According to HSE06, Sr4Sb2S (I-42d) has a calculated E_gap of 1.65 eV. At the r2SCAN+rVV10 level, Zn4Pd6Rh4CsAs4 (I4/mmm, #139) shows a calculated E_gap of 0.00 eV. According to HSE06, InAlO3 (R-3) has a calculated E_gap of 4.40 eV. According to HSEsol, AgHg2Nb3O10 (P3m1) has a calculated E_gap of 1.58 eV.